Calculated properties

Task: estimate the DFT (PBEsol) result for Cd2OS (P3m1) (at 1 GPa).
Answer: average volume per atom 19.8 Å³/atom

Task: estimate the SCAN result for ZrTiRh intermetallic (P4/nmm).
Answer: calculated energy gap 0.00 eV

Task: estimate the r2SCAN meta-GGA result for ordered Ga0.5Al0.5P0.25Sb0.75 (P3m1).
Answer: average volume per atom 26.7 Å³/atom

Task: estimate the MACE-MPA-0 (machine-learned potential) result for ordered Ta0.5Nb0.5W0.5Mo0.5 (I4/mmm).
Answer: average volume per atom 17.0 Å³/atom

Q: What does WC give for ordered Hf0.25Zr0.75O2 (C222)?
A: The conduction-band effective mass is 0.60 m_e.

Q: What does r2SCAN meta-GGA give for TaVNi2Al2 intermetallic (P-4m2) (remark: doubtful: the gap is so narrow that the bands may be crossed or inverted)?
A: The calculated energy gap is 0.09 eV.

Q: What does r2SCAN meta-GGA give for Mg5S3Se2 (Cm) (+1.2% biaxial strain in the (001) plane)?
A: The min. optical phonon freq. at Γ (imag. as negative) is 73.11 cm-1, the average high-frequency dielectric constant is 3.970 and the zero-frequency electronic refractive index (directional average) is 1.992.

Q: What does DFT (PBEsol) give for magnesium cadmium zinc oxide (Mg3CdZn2O6) (P3m1) (remark: without LO-TO splitting)?
A: The highest phonon wavenumber at q = 0 (without LO–TO splitting) is 625 cm-1.

Q: What does r2SCAN meta-GGA give for BaIn2TeSe3 (C2)?
A: The calculated energy gap is 2.11 eV.

Task: estimate the DFT-LDA result for Ga2B4As3Bi3 (P3m1) (remark: doubtful: it includes the strain energy of another functional's geometry).
Answer: formation energy from the elements 0.36 eV per atom

Task: estimate the GLLB-SC result for BaSrGeSe4 (Pm).
Answer: conduction-band effective mass 0.44 m_e

Q: What does PET-MAD-S 1.6 (machine-learned potential) give for lithium thallium chloride (Li2TlCl3) (Immm)?
A: The bulk elastic modulus is 28 GPa.

Task: estimate the DFT (PBEsol) result for CoGa2 intermetallic (P4/mmm) ((110) in-plane biaxial strain of +2%).
Answer: room-temperature resistivity 10.6 micro-ohm cm

Q: What does r2SCAN+D3(BJ)-ATM give for scandium orthoniobate (C2/m) ((001) in-plane biaxial strain of +1.6%)?
A: The average volume per atom is 13.9 Å³/atom.

Q: What does HSE06 hybrid DFT give for BaIrSiO6 (P312) (-2% [11-20] uniaxial strain) (remark: doubtful)?
A: The calculated energy gap is 0.98 eV.

Q: What does DFT (PBEsol) give for TaZn5 intermetallic (P-62m)?
A: The elastic constant C33 is 216.7 GPa, the elastic constant C44 is 84.81 GPa, the Drude plasma energy ħω_p averaged over directions is 3.880 eV, the Drude ħω_p (ab-plane component) is 4.342 eV, the free-carrier plasma energy in the c direction is 2.730 eV and the orientationally averaged ρλ figure of merit is 12.98 10⁻¹⁶ Ω m².

Q: What does HSE06 hybrid DFT give for tantalum vanadium molybdenum carbide (Ta2VMoC4) (R3m)?
A: The calculated energy gap is 0.00 eV.

Task: estimate the HSE06+BSE result for α-trisilicon tetranitride (P31c) ((11-20) in-plane biaxial strain of +3%).
Answer: refractive index n at 589 nm with electron-hole interaction 2.120
In the lab, unstrained Si3N4 (α, P31c) shows a refractive index of 2.1 (single crystal).

Q: What does GAM give for Zr2AgIn (Pmmm)?
A: The average volume per atom is 21.7 Å³/atom.

Q: What does PET-OMat-S (machine-learned potential) give for Mg2ZrCu intermetallic (I4/mmm)?
A: The elastic constant C44 is 47.50 GPa, the Hill-averaged Poisson ratio is 0.273, the aggregate compressional wave velocity V_P is 5.096 km/s, the transverse acoustic velocity v_T in polycrystalline form is 2.846 km/s and the Θ_D (elastic) is 352.0 K.

Task: estimate the DFT (PBEsol) result for ordered CdS0.8Se0.2 (Cm) (+4.5% strain along the [010] axis, no transverse cell relaxation) (remark: without LO-TO splitting).
Answer: highest phonon wavenumber at q = 0 (without LO–TO splitting) 275 cm-1

Task: estimate the r2SCAN meta-GGA result for Ba3SrNb2O9 (P-3m1) (+2.4% biaxial strain in the (0001) plane) (remark: without LO-TO splitting).
Answer: highest phonon wavenumber at q = 0 (without LO–TO splitting) 816 cm-1

Q: What does r2SCAN meta-GGA give for ordered Al0.75In0.25As (P-43m)?
A: The min. optical phonon freq. at Γ (imag. as negative) is 76.00 cm-1, the average high-frequency dielectric constant is 8.995, the zero-frequency electronic refractive index (directional average) is 2.999 and the refractive index difference n_e − n_o is 0.000.

Q: What does vdW-DF2 give for cadmium tin diarsenide (P-4m2)?
A: The formation energy from the elements is -0.10 eV per atom.
When CdSnAs2 (I-42d) is measured, the formation enthalpy is -60.7 kJ/mol.